Computed values

## Mn4RuAu in P4/mmm
DFT (r2SCAN) results
density ρ: 9.76 g/cc
ΔE vs. competing phases: 18 meV atom⁻¹
energy of cohesion: 3.99 eV per atom
D(EF): 0.66 per eV per atom

## IrSCl3 in C2
r2SCAN+rVV10 results
density ρ: 4.51 g/cc
ΔE vs. competing phases: 11 meV atom⁻¹
energy of cohesion: 3.55 eV per atom

## KCuP in P63/mmc
r2SCAN+rVV10 results
density ρ: 3.33 g/cc
energy of cohesion: 3.18 eV per atom
D(EF): 0.65 per eV per atom

## Li3LuO3 in Pm-3m
DFT (r2SCAN) results
density ρ: 4.94 g/cc
ΔE vs. competing phases: 127 meV atom⁻¹
energy of cohesion: 5.05 eV per atom

## Ba2RhNbO6 in Fm-3m
DFT (r2SCAN) results
density ρ: 7.08 g/cc
energy of cohesion: 5.97 eV per atom

## MnMo2O4 in Fd-3m
r2SCAN+U results
density ρ: 5.87 g/cc

## ZnIn2S4 in R-3m
DFT-PBE results
density ρ: 4.35 g/cc
ΔE vs. competing phases: 133 meV atom⁻¹
energy of cohesion: 3.08 eV per atom
measured: ZnIn2S4 ((III)a layered polytype, R3m): density 4.42 g/cm³

## LiIn2SbO6 in Pc
DFT (r2SCAN) results
density ρ: 6.26 g/cc
ΔE vs. competing phases: 33 meV atom⁻¹
energy of cohesion: 4.43 eV per atom